Computed values

compound & case & theory & remark & shortest Mg–O bond [Å] & maximum Mg–O bond length [Å] & shortest Mg–F_ads bond distance [Å] & d_max(Mg–F) to the adsorbate [Å] \\
\hline
pristine MgO (100) facet & surface Mg atom (bonded to 4 O, and to 2 F of the adsorbate; 0.2 Å above the adsorbate-free surface's top heavy atom) beside reacted F2 (split into 2 × F (on Mg)), at a coverage of 0.71/nm² & r2SCAN+rVV10 & other products may be lower & 2.05 & 2.30 & 1.97 & 2.26 \\